Simulation summary

Calculations on Li<sub>2</sub>Ti<sub>2</sub>VN<sub>5</sub> in P2<sub>1</sub>/c, no. 14 with DFT (r2SCAN) yield a ΔE<sub>f</sub> of -1.36 eV atom⁻¹. Calculations on FeVO<sub>3</sub> in C2/m, no. 12 with DFT (r2SCAN) yield a ΔE<sub>f</sub> of -2.15 eV atom⁻¹. Calculations on Mg<sub>2</sub>B<sub>5</sub> in P6/m, no. 175 with DFT (r2SCAN) yield a ρ of 2.57 g/cm^3, an E<sub>coh</sub> of 5.05 eV atom⁻¹ and a total DOS at the Fermi energy of 0.179 per eV per atom. With r2SCAN+rVV10, we obtain for CdMoTe<sub>2</sub> in Pm, no. 6 a ΔE<sub>f</sub> of -0.28 eV atom⁻¹. With DFT (r2SCAN), we obtain for TaNi<sub>3</sub>CuZn<sub>2</sub>Ga in P4/nmm, no. 129 a bulk modulus of 173 GPa. Calculations on ZrTaN<sub>3</sub> in R3c, no. 161 with DFT (r2SCAN) yield a ρ of 8.61 g/cm^3, an energy above the lowest-energy combination of other phases of 42 meV atom⁻¹ and an E<sub>coh</sub> of 7.08 eV atom⁻¹. With DFT (r2SCAN), we obtain for VMo<sub>2</sub>Cr in P-3m1, no. 164 a ρ of 8.62 g/cm^3, an energy above the lowest-energy combination of other phases of 89 meV atom⁻¹, an E<sub>coh</sub> of 4.86 eV atom⁻¹ and a total DOS at the Fermi energy of 0.47 per eV per atom. With DFT (r2SCAN), we obtain for CaAgSe<sub>2</sub> in R3m, no. 160 a ΔE<sub>f</sub> of -1.19 eV atom⁻¹.